First-principles data

1. AuInPd (F-43m): rev-vdW-DF2 mean density of states in a window of roughly ±0.4 eV centred on E_F 0.459 states/eV per atom
2. CdInGaSe2Te2 (C2, #5): r²SCAN+D4 lowest zone-center optical phonon frequency (negative if imaginary) 49.26 cm⁻¹, average high-frequency dielectric constant 7.449, n_∞ (orientational average) 2.729
3. LuSc2In2N5 (Imm2, #44): DFT (PBEsol) speed of sound (shear waves, polycrystal) 3.914 km/s, elastic-constant Debye temperature T_D 563.1 K
4. Sc3Al3N2O6 (C2/m, #12): DFT (PBEsol) calculated band gap 2.87 eV
5. Ag2ZnVTe4 (I-4, #82): PET-OMat-S (machine-learned potential) elastic modulus C44 13.59 GPa, Poisson's ratio (Hill) 0.382, polycrystalline longitudinal elastic wave velocity v_l 3.141 km/s, speed of sound (shear waves, polycrystal) 1.372 km/s, elastic-constant Debye temperature T_D 147.2 K
6. Be4SO3 (Amm2, #38), (001) in-plane biaxial strain of +1%: r²SCAN+D3(BJ) calculated smallest valence-to-conduction band gap at the same k-point 3.649 eV
7. Ba5Bi2O2 (P4/mmm, #123): MS1 calculated band gap 0.38 eV
8. V5Ga (Cmmm, #65): DFT (PBEsol) lowest zone-center optical phonon frequency (negative if imaginary) 132.9 cm⁻¹